DFT results

Within HSE, Hf(CN$_{2}$)$_{2}$ in #60 is found to have a lattice thermal conductivity (LTC) along the highest-LTC direction, HSE06-BTE, 300 K of 2.95 W m⁻¹ K⁻¹.

ordered Ga$_{0.5}$Al$_{0.5}$O in #166 was studied in HSE, where its lattice thermal conductivity (LTC) along the highest-LTC direction, HSE06-BTE, 300 K equals 44.17 W m⁻¹ K⁻¹.

Within HSE, orthorhombic ZnSnN2 in Pna21 is found to have a lattice thermal conductivity (LTC) along the highest-LTC direction, HSE06-BTE, 300 K of 47.87 W m⁻¹ K⁻¹ and an increase in lattice thermal conductivity on isotopic purification at room temperature (HSE06) of 15.2 %.

Cu$_{2}$CdSiS$_{4}$ in #31 was studied in HSE, where its lattice thermal conductivity (LTC) along the highest-LTC direction, HSE06-BTE, 300 K equals 4.50 W m⁻¹ K⁻¹.

Bi$_{3}$ScMo$_{2}$O$_{12}$ in #15 was studied in HSE, where its lattice thermal conductivity (LTC) along the highest-LTC direction, HSE06-BTE, 300 K equals 1.83 W m⁻¹ K⁻¹.

RbYTe$_{2}$ in #194 was studied in HSE, where its lattice thermal conductivity (LTC) along the highest-LTC direction, HSE06-BTE, 300 K equals 2.61 W m⁻¹ K⁻¹.

Within HSE, anosovite-type Ta$_{3}$N$_{5}$ is found to have a lattice thermal conductivity (LTC) along the highest-LTC direction, HSE06-BTE, 300 K of 17.88 W m⁻¹ K⁻¹ and an increase in lattice thermal conductivity on isotopic purification at room temperature (HSE06) of 0 %.

Within HSE, KNb$_{3}$O$_{8}$ in #14 (temperature: 300) is found to have a lattice thermal conductivity (LTC) along the highest-LTC direction, HSE06-BTE, 300 K of 3.05 W m⁻¹ K⁻¹, an isotopically pure mean κ$_{L}$ at room temperature (HSE06, BTE) of 2.09 W m⁻¹ K⁻¹, a relative contribution of four-phonon processes to the scattering of heat-carrying modes at room temperature, from the Boltzmann transport equation with HSE06 of 9.0 %, a phonon mean-free-path at a normalised accumulated thermal conductivity of 0.5 at room temperature (Peierls–Boltzmann equation, HSE06) of 10.1 nm, an a-axis lattice thermal conductivity at room temperature (BTE, HSE06) of 1.94 W m⁻¹ K⁻¹ and a HSE06 phonon thermal conductivity in the b direction at room temperature from Boltzmann transport theory of 3.05 W m⁻¹ K⁻¹.